Computed values

r2SCAN+D3(BJ) gives C22H18N4O6S2 (P21/c) (uniaxial [100] strain of +0.5%) a harmonic mean of the directional hole effective masses of 4.316 m₀, a strain energy per atom of 0.003 meV per atom and a uniaxial normal stress (compression negative) of 0.146 GPa.